[a mean-field microkinetic model on RPBE//rev-vdW-DF2 (worse than guessing on published processes)] thermal ALD of Mo on Mo(110) from Mo(acac)3, then B2H6, doses: 10 Pa for 2 s then 100 Pa for 10 s, with 5 s purges, acac: acetylacetonate (remark: this model missed its lab check; the precursor already loosens a ligand as it lands; the model has no sink for the precursor's carbon, so any that stays limits growth; no growth of Mo, with solid B favoured; that may be false, as this functional puts deposition too far uphill): net GPC (Mo, 200 °C) = 0.00 atoms/nm², net GPC (Mo, 300 °C) = 0.00 atoms/nm², net GPC (Mo, 400 °C) = 0.00 atoms/nm²